DFT results

crystal & symmetry & system & theory & result & experiment \\
\hline
Fe3 Li3 Nb1 O8 & R$\bar{3}$m, No. 166 & - & PBE & a 6.030 Å; unit-cell parameter c 14.91 Å; volumetric mass density 4.342 g cm⁻³; mean nearest-neighbour distance 2.056 Å; minimum first-shell coordination distance d$_{min}$ of Nb 1.995 Å; first-shell Nb bond distance (max.) 1.995 Å & - \\
Cd1 Hf1 O7 Si2 & C2, No. 5 & biaxial ε$_{∥}$ = -2.4%, (100) plane & PBEsol & a 6.918 Å; lattice constant b 8.358 Å; unit-cell parameter c 4.621 Å; volumetric mass density 5.822 g cm⁻³; mean nearest-neighbour distance 1.714 Å; minimum first-shell coordination distance d$_{min}$ of Cd 2.199 Å & - \\
O4 Si1 Sn1 & Cc, No. 9 & - & PBE & a 9.594 Å; lattice constant b 5.218 Å; unit-cell parameter c 9.415 Å; volumetric mass density 3.244 g cm⁻³; mean nearest-neighbour distance 1.685 Å; lattice angle β of the conventional cell 113.7 degrees & - \\
BiSbSe2Te & - & sheet & PBEsol & a 4.136 Å; mean nearest-neighbour distance 2.887 Å; distance between the outermost atomic planes 7.190 Å & - \\
As2 Cu1 O8 Zn2 & P$\bar{1}$, No. 2 & - & PBEsol & a 5.098 Å; lattice constant b 5.315 Å; unit-cell parameter c 6.738 Å; volumetric mass density 4.979 g cm⁻³; mean nearest-neighbour distance 1.766 Å; minimum first-shell coordination distance d$_{min}$ of Cu 1.902 Å & density 5.23 g/cm³ (stranskiite) \\
C6 Ta2 Ti2 V1 Zr1 & P3m1, No. 156 & - & PBEsol & a 3.107 Å; unit-cell parameter c 15.13 Å; volumetric mass density 8.821 g cm⁻³; mean nearest-neighbour distance 2.175 Å; minimum first-shell coordination distance d$_{min}$ of Ti 2.155 Å; first-shell Ti bond distance (max.) 2.195 Å & - \\
Cd5 S1 Te4 & R3m, No. 160 & -1.6% strain applied along the [11$\bar{2}$0] axis & PBEsol & a 4.506 Å; unit-cell parameter c 55.33 Å; volumetric mass density 5.724 g cm⁻³; mean nearest-neighbour distance 2.717 Å; minimum first-shell coordination distance d$_{min}$ of Te 2.780 Å; first-shell Te bond distance (max.) 2.814 Å & - \\
Al2 As1 Sb1 & P3m1, No. 156 & - & r²SCAN & a 4.179 Å; unit-cell parameter c 20.70 Å; volumetric mass density 3.989 g cm⁻³; mean nearest-neighbour distance 2.529 Å; minimum first-shell coordination distance d$_{min}$ of Sb 2.610 Å; first-shell Sb bond distance (max.) 2.673 Å & - \\